Computed values

orthorhombic Ca₂Sn (100) on a tetragonal NaMgAs (001) substrate was studied in r²SCAN+rVV10, where its separation work equals 0.878 J/m2, its minimum interfacial distance equals 2.93 Å and its interface dipole (ID) equals 0.656 eV.

Within r²SCAN+rVV10, TiO₂ (110) [P4₂/mnm] on a β-NaN₃ (01-12) substrate is found to have a separation work of 0.583 J/m2, a minimum interfacial distance of 2.19 Å and an interface dipole (ID) of 1.63 eV.

α-Pt₂Si (101) on an orthorhombic Co₂Si (100) substrate, fit 2 was studied in r²SCAN+rVV10, where its separation work equals 3.67 J/m2, its minimum interfacial distance equals 2.16 Å and its work function of Pt₂Si minus that of Co₂Si equals 1.14 eV.

Within r²SCAN+rVV10, tetragonal Sn (101) on a cubic LaPb₃ (111) substrate is found to have a separation work of 1.10 J/m2, a minimum interfacial distance of 3.18 Å and a work function of Sn minus that of LaPb₃ of 0.484 eV.

cubic LiI (110) on an orthorhombic CsS (011) substrate, fit 3 was studied in r²SCAN+rVV10, where its separation work equals 0.190 J/m2, its minimum interfacial distance equals 3.71 Å and its interface dipole (ID) equals 0.471 eV.

Within r²SCAN+rVV10, Imma BaAg2(011) on P6/mmm LaCu2(10-10) is found to have a separation work of 1.80 J/m2, a minimum interfacial distance of 2.52 Å and a work function of BaAg₂ minus that of LaCu₂ of -1.82 eV.

cubic LiI (100) on a hexagonal CdSe (10-10) substrate was studied in r²SCAN+rVV10, where its separation work equals 0.335 J/m2, its minimum interfacial distance equals 2.52 Å and its interface dipole (ID) equals -0.620 eV.

tetragonal Sn (101) on a B2 HoMg (100) substrate, fit 4 was studied in r²SCAN+rVV10, where its separation work equals 2.44 J/m2, its minimum interfacial distance equals 2.96 Å and its work function of Sn minus that of HoMg equals 1.07 eV.

Within r²SCAN+rVV10, cubic YN (100) on a cubic ZnSe (100) substrate is found to have a separation work of 1.12 J/m2, a minimum interfacial distance of 1.96 Å and an interface dipole (ID) of -1.57 eV.

Within r²SCAN+rVV10, hexagonal Mg (0001) on an orthorhombic RuB₂ (100) substrate is found to have a separation work of 2.44 J/m2, a minimum interfacial distance of 2.38 Å and a work function of Mg minus that of RuB₂ of -1.24 eV.

tetragonal TiAl (001) on a rhombohedral KLuS₂ (10-14) substrate, fit 3 was studied in r²SCAN+rVV10 (remark: this method failed a lab check: work of separation), where its separation work equals 1.40 J/m2.

Within r²SCAN+rVV10, cubic ScAl₃ (110) on an α-Ge₃N₄ (10-10) substrate (remark: this method failed a lab check: work of separation) is found to have a separation work of 4.00 J/m2.

Within r²SCAN+rVV10, P42/mnm SnO2(110) on P21/m TiS3(001), fit 2 is found to have a separation work of 0.353 J/m2, a minimum interfacial distance of 3.05 Å and an interface dipole (ID) of 0.450 eV.

tetragonal Sn (101) on a D03 LaMg₃ (111) substrate, fit 3 was studied in r²SCAN+rVV10, where its separation work equals 2.19 J/m2, its minimum interfacial distance equals 2.95 Å and its work function of Sn minus that of LaMg₃ equals 1.73 eV.

Within r²SCAN+rVV10, cubic GaAs (110) on a trigonal MgO₂H₂ (0001) substrate, fit 2 is found to have a separation work of 0.212 J/m2, a minimum interfacial distance of 2.70 Å and an interface dipole (ID) of 0.182 eV.

Within r²SCAN+rVV10, P4/nmm ZrSiSe(001) on I4/m Hf5Te4(110) is found to have a separation work of 0.839 J/m2, a minimum interfacial distance of 2.74 Å and a work function of ZrSiSe minus that of Hf₅Te₄ of 1.46 eV.